Simulation summary

1. gas-phase dissociative ionization e⁻ + Ir(Me-amd)(C2H4)2 → Ir(Me-amd)(C2H4) + C2H4⁺ + 2 e⁻, Me-amd: N,N'-dimethylacetamidinato: B2GP-PLYP-D3(BJ)//ωB97X-D3(BJ) (remark: not checked against measurements) thermochemical onset at 0 K 12.57 eV